Computed values

r²SCAN run on Si (silicon) (space group Fd3̄m), N interstitial at the vacancy-type Frank partial, Burgers vector 1/3⟨111⟩, line along ⟨110⟩, fault plane (111), core structure: 5/7 ring, with every atom fourfold, one defect per 15.4 Å of line finished: distance from N to its nearest atom (at the core, charge 0) = 1.74 Å, Löwdin charge of N (at the core, charge 0) = -0.93 e, Hirshfeld moment of N (at the core, charge 0) = 0.01 μB, distance of its best site from the core's centre (charge 0) = 1.4 Å, excess Voronoi volume of its best site in the clean core (charge 0) = 2.2 %